Computed values

rev-vdW-DF2 gives the reaction Ru(Cp)* → Ru* + (Cp)* on Ru(10-11) (remark: this method missed its lab check; the saddle has no imaginary mode on a rigid slab; the barrier may be too low, as DFT didn't follow the whole path; DFT didn't follow the whole path) a barrier height from the adsorbed reactant to the transition state of 0.74 eV.